Calculated properties

[r²SCAN] Zn2SnO4 (P4122) with Sb at 3.1×10²¹ cm⁻³ on 12.5% of Zn sites, periodic array of neutral dopants, site beside 4 O, at the undoped r2SCAN lattice, a competing form, moved to the site beside 6 O, site symmetry 2 (remark: not checked against measurements): ΔE vs. the preferred site-symmetry-2 configuration = 0.59 eV, avg. NN bond length at the Sb atom = 2.266 Å, length of the shortest bond to antimony = 2.120 Å, longest bond distance from Sb to its first coordination shell = 2.409 Å, shift of Sb away from its nominal lattice site = 0.13 Å